DFT results

According to a collision-limit estimate on ωB97M(2)//PBE0-D3(BJ) with Lindemann falloff, the gas-phase reaction Ir(C2H4)2Cp → Ir(C2H4)Cp + C2H4 (remark: not checked against measurements) has a log10 of an upper bound on the rate constant in s⁻¹ (300 °C, in 100 Pa of N2) of -1.2.

According to PBEsol on HSE06 geometries, a Si vacancy neighboring an interstitial F atom in 4H-CSi (4H polytype, charge 0, spin 3/2, on the hexagonal site of Si, about Cs symmetry, nucleus: Si with 4 C at 1.83 to 1.90 Å, 1.83 Å from the atom with the most spin, mean of 4 alike) (remark: a state with opposed spins is lower; not HSE06's ground state) has a net spin on the atom (in its Voronoi cell) of 0.018 electrons.

According to a collision-limit estimate on PBE0-D3(BJ), the gas-phase reaction ZrMe(OMe)3 → ZrMe(OMe)2 + OMe (remark: not checked against measurements) has a log10 of an upper bound on the high-pressure rate constant in s⁻¹ (200 °C) of -32.5, a log10 of an upper bound on the high-pressure rate constant in s⁻¹ (300 °C) of -23.4 and a log10 of an upper bound on the high-pressure rate constant in s⁻¹ (400 °C) of -17.0.

At the harmonic transition-state theory on r2SCAN+rVV10//rev-vdW-DF2 level, CH₂NC(a) → CH₂(a) + CN(a) at the Si-terminated NiSi₂(111) surface (remark: the same calculation in rev-vdW-DF2 missed its lab check on barriers) shows a log10 of the forward rate constant in s⁻¹ (200 °C) of 3.0, a log10 of the forward rate constant in s⁻¹ (300 °C) of 5.0, a log10 of the forward rate constant in s⁻¹ (400 °C) of 6.3 and a log10 of the backward rate constant in s⁻¹ (300 °C, per site at unit coverages) of 2.8.

According to optB88-vdW//rev-vdW-DF2, MoO₂I* on Mo(321) (remark: the same calculation in rev-vdW-DF2 missed its lab check on binding energies; some starts fell apart, so it may be short-lived) has a harmonic free energy of adsorption at 10 Pa (200 °C) of -5.26 eV, a harmonic free energy of adsorption at 10 Pa (300 °C) of -4.96 eV and a harmonic free energy of adsorption at 10 Pa (400 °C) of -4.65 eV.

According to r2SCAN+rVV10//rev-vdW-DF2, NH₂(a) → NH(a) + H(a) on the Ru(101̄5) facet (remark: the same calculation in rev-vdW-DF2 missed its lab check) has an activation barrier from the adsorbed reactant of 1.19 eV.

According to HSE, N on O's site in amorphous Ga-Zn oxide (Ga:Zn = 1:5) (mean over 4 sites with 4 Zn around the defect's anion, Fermi level at the conduction band minimum, against ½N2 and ½O2) (remark: a learned potential made the glass; not checked against measurements, and a related check on crystals missed; a single hole may be bound too weakly) has a formation energy (charge 0) of 4.56 eV.

According to GGA-PBEsol, randomly placed Si vacancies in NiSi (nickel silicide) (Pnma, no. 62) (12.0 per 100 lattice sites, or 24% of the Si sites) (remark: the lattice partly rebuilt itself on relaxing; a cell changed shape, which a film might not allow) has a density of states at the Fermi level of 0.38 states/(eV atom).

According to r2SCAN ΔSCF, an O atom (of a hydroxyl; neighbours In at 2.15 Å (which has 6 O), In at 2.25 Å (6 O), In at 2.51 Å (6 O); H at 0.991 Å; 0.99 Å from the defect) at interstitial H (charge +1; as a hydroxyl; nearest metals In at 2.5 Å, In at 2.7 Å, Ga at 2.7 Å, Ga at 2.9 Å and In at 3.1 Å) in amorphous InGaZnO4 (remark: a learned potential made the glass; without the cell's charged background, about 0.2 eV higher per unit of positive charge) has a core-level O 1s binding-energy shift (relative to its element's mean in the defect-free film) of 1.45 eV.

According to HSE, N on O's site in amorphous In-Ga-Zn oxide (In:Ga:Zn = 1:4:1) (at an O site originally bonded to Ga at 1.80 Å, Ga at 1.81 Å, Ga at 2.03 Å) (remark: a learned potential made the glass; not checked against measurements, and a related check on crystals missed; one site in one model; includes a lasting rearrangement of the glass) has a transition level above valence band (+1/-1) of 2.20 eV.

At the r2SCAN+rVV10 level, monoclinic HfO₂, space group P21/c, doped with nickel (9.38% of cation sites) and containing 4.69% compensating oxygen vacancies (stress-free, one quasi-random Hf29Ni3O61 cell) (remark: not checked against measurements) shows an energy relative to the polar Pca21 phase of -26.2 meV per formula unit.

At the a collision-limit estimate on ωB97M-V//PBE0-D3(BJ) with Lindemann falloff level, the gas-phase reaction Al(CH3CH(CH2)CH3)2Br → Al(CH3CH(CH2)CH3)(CH3CHCH2)Br + CH3 (remark: not checked against measurements) shows a log10 of an upper bound on the rate constant in s⁻¹ (300 °C, in 100 Pa of N2) of -10.4.

According to B2GP-PLYP-D3(BJ)//ωB97X-D3(BJ), the gas-phase bond fission of Si(O)H₂ yielding Si(O)H + H (remark: not checked against measurements) has a bond dissociation energy at 0 K of 3.43 eV.

At the HISS level, interstitial H near the interface of amorphous Al2O3 on amorphous InGa3Zn2O8 (4.0 Å into the amorphous InGa3Zn2O8 from interface 1, bonded to 1 O at charge +1, bonded to 1 Ga + 1 Zn at charge -1, Fermi level at the VBM of amorphous InGa3Zn2O8, against H2 molecules) (remark: one site in one model; includes a wider rearrangement of the stack; not checked against measurements) shows a formation energy (charge 0) of 2.97 eV and a formation energy (charge -1) of 4.29 eV.

At the r²SCAN level, Si₃Ge:In (P-4m2, [In] = 7.5×10²⁰ cm⁻³, 6.25% of Ge sites) (ordered alloy, periodic array of neutral dopants, at the undoped r2SCAN lattice, no spin-orbit coupling) (remark: the same calculation in HSE06 missed its lab check) shows an optical effective mass along c (undoped host with as many holes in rigid bands) of 0.343 m_e and an optical effective mass perpendicular to c (undoped host with as many holes in rigid bands) of 0.344 m_e.

According to r2SCAN+rVV10, an MFM capacitor at V = 0 (film: Pca21 ZrO₂ (001), both electrodes: TaN (111) with N termination) (8 cation planes thick, rock-salt TaN strained to fit the film, abrupt single-domain model, polarization counted from cubic fluorite, polarity named as it started, at the interface that the polarization points away from) (remark: not checked against measurements; the film didn't stay uniform, so its phase and any polarization are only the starting ones; an electrode reconstructed; the film reconstructed here) has a distance from the film's outermost cations to the electrode's first plane of 3.85 Å, a buckling of the electrode's first plane of 0.25 Å, a Bader charge of the nearer half of the electrode of 3.06 e/nm², a mean Bader charge of the film's outermost O of -1.26 e and a greatest height of the film's O beyond its outermost cations of 1.62 Å.

At the r2SCAN+rVV10 level, ZrO₂, polar orthorhombic Pca21 structure, O sublattice 1.56% vacant with no charge compensation ((001) film at +2% biaxial strain, Zr32O63 cell) (remark: not checked against measurements) shows a lattice constant a of 5.375 Å, a lattice constant b of 5.163 Å and a lattice constant c of 5.014 Å.

According to r2SCAN+rVV10, wurtzite-structure GaN with 50% of its cation sites occupied by Sc ((0001) film at 0% biaxial strain, one quasi-random Ga24Sc24N48 cell) has a mean Bader charge of Ga of 1.64 e, a mean Bader charge of Sc of 1.89 e and a mean Bader charge of N of -1.76 e.

At the ωB97X-D3(BJ) level, an intermediate minimum on the potential energy surface for the gas-phase oxidative addition CuCl + SiH₂Cl₂ → Cu(SiH₂Cl)Cl₂ (singlet, with both the old and the new bonds, off the path) shows a Si-Cl distance (bond that the reaction breaks) of 2.11 Å, a Si-Cl Mayer bond order (bond that the reaction breaks) of 0.92, a Cu-Si distance (bond that the reaction forms) of 2.87 Å, a Cu-Si Mayer bond order (bond that the reaction forms) of 0.11, a Cu-Cl distance (bond that the reaction forms) of 2.21 Å and a Cu-Cl Mayer bond order (bond that the reaction forms) of 0.50.

At the rev-vdW-DF2 level, an ordered monolayer of the sulfonic acid C8H18O3S (R-SO3H → RSO3* + H*, R = octyl, H* on a surface anion) on TiO₂ (anatase, (101) surface, no adsorbates) (3.45 molecules per nm², 2 per cell) (remark: this kind of calculation missed its lab check; such tilts were far too large) shows a mean tilt of the tails from the surface normal of 50.5 degrees.

According to transition-state theory on r2SCAN+rVV10, HfCl4 adsorbed on a full inhibitor layer of aniline (bound by aniline → C6H6N* + ½ H2; 3.9 per nm²), less one molecule per cell, on bare copper(100) (1.01 nm² cell, gas at 10 Pa) (remark: not checked against measurements; the inhibitors move aside, over an unknown barrier; with estimated vibrations) has a log10 of the equilibrium fractional coverage by the intact molecule, ignoring reactions (250 °C) of 0.0.

At the r2SCAN-D4//ωB97X-D3(BJ) level, the gas-phase dissociative electron attachment e⁻ + ZnEt(OH) → ZnEt + OH⁻ (remark: not checked against measurements) shows a thermochemical threshold energy at 0 K of 2.59 eV.

According to r²SCAN, amorphous gallium zinc oxide (Ga:Zn = 1:2 in atomic ratio) with interstitial hydrogen (156-atom sample no. 2) (remark: a learned potential made the glass; not checked against measurements; the RPA puts such levels lower in energy) has a transition level below conduction band (+1/-1, between each charge's most stable site, counting only the hydride at -1) of -1.01 eV and a transition level below conduction band (+1/-1, between each charge's most stable site) of -0.86 eV.

According to scalar-relativistic r2SCAN, the niobium–barium neutral-atom pair in isolation (lowest electronic state found, the interaction energy over the bare nuclei's repulsion) (remark: not checked against measurements) has a screening function (2.4 Å apart) of -7.91e-05 and a screening function (2.6 Å apart) of -0.000123.

According to PBEsol ΔSCF on r2SCAN+rVV10 geometries, an O atom (in ClMoO2; bonded to Mo, and to In of the surface; one of 2 alike) of the adsorbed product of the step O-H* + MoO2Cl2 → O-MoO2Cl* + HCl on hydroxylated (111) surface of bixbyite-type In₂O₃ with a bridging OH coverage of 3.4 nm⁻² (coverage 0.56 per nm²) (remark: not checked against measurements; the product may have lower forms; less sure, as electrons probably drifted into a level that the hole pulls down) has a core-level O 1s binding-energy shift (relative to O bonded to Mo in gaseous MoO2Cl2) of -2.56 eV.

At the HSE level, a Cl dopant on an O site in tetragonal BaO₃Ti (P4mm, no. 99) (on the 1b site with 2 Ti neighbours at a mean 2.05 Å) (remark: the perfect host is probably unstable at 0 K; this method missed its lab check on levels) shows an emission width at 300 K (hole capture at charge 0) of 0.61 eV.

According to r2SCAN+rVV10//rev-vdW-DF2, the SiH adsorbate on the Si termination of HfSi(210) (axis convention b < c < a) (remark: the same calculation in rev-vdW-DF2 missed its lab check) has a formation energy (against SiH4(g) and H2(g)) of -0.10 eV.

According to scalar-relativistic r2SCAN, an isolated pair of neutral Cr and Mn atoms (lowest electronic state found, spin-unrestricted) has an expectation value of S² (1.8 Å apart) of 3.88, an expectation value of S² (2 Å apart) of 4.65 and an expectation value of S² (2.2 Å apart) of 5.09.

According to ωB97M-V//ωB97X-D3(BJ), the electron-attachment-induced cleavage of vapor-phase GeCl₂(NH₂)₂ into neutral GeCl(NH₂)₂ and the atomic chlorine anion (remark: not checked against measurements) has a thermochemical threshold energy at 0 K of 0.53 eV.

At the r2SCAN+rVV10 level, a gain peak (mostly the Si-H stretch of SiH bonded to three Si; the higher in wavenumber of 2 such) in the infrared difference spectrum (after less before, reacting groups only, field normal to the surface, 20 cm-1 line width) of the step Si-H* + SiMe3(NMe2) → Si-SiMe3* + HNMe2 on fully H-covered Si(110) surface (one terminal H per first-layer Si) (1.3 nm² cell) (remark: the product may have lower forms) shows a harmonic wavenumber of 2220 cm-1.

According to transition-state theory on r2SCAN+rVV10, the reaction O-[C4H12NSi]* + TiCl4 → O-TiCl3* + [C4H12NSi]Cl at a full inhibitor layer of bis(dimethylamino)dimethylsilane (bound by SiMe2(NMe2)2 + H* → SiC4H12N* + C2H7N; 2.1 per nm²) on amorphous SiO2 with 4.1 OH per nm² (1.45 nm² cell, gas at 10 Pa) (remark: not checked against measurements; one patch of a glass that a learned potential made; the slab has a lower form; with estimated vibrations) has a log10 of the net rate per site in s⁻¹, ignoring competing reactions (150 °C) of -12.6, a log10 of the net rate per site in s⁻¹, ignoring competing reactions (250 °C) of -10.3 and a log10 of the net rate per site in s⁻¹, ignoring competing reactions (350 °C) of -8.7.

At the ωB97M-V/SMD//B3LYP-D4 level, H₃PO₄-assisted hydrolysis of the Si–N bond in the silicon oxynitride cluster model Si(OSiH₃)₂(NH₂)-NHSiH₃ in aqueous solution (3 further explicit waters, etchant at 1 mol/L, associative path) (remark: this method missed its lab check; probably overstates the barrier, as another protonated group would leave first; ωB97M-V's Si-N barriers are far below those from measured etch rates) shows a gas-phase electronic part of the Gibbs energy barrier at 25 °C of 115.8 kJ/mol, a continuum solvation part of the Gibbs energy barrier at 25 °C of -67.9 kJ/mol, a zero-point part of the Gibbs energy barrier at 25 °C of -6.5 kJ/mol, a thermal enthalpy part of the Gibbs energy barrier at 25 °C of -2.4 kJ/mol and an entropic (-TΔS) part of the Gibbs energy barrier at 25 °C of 4.9 kJ/mol.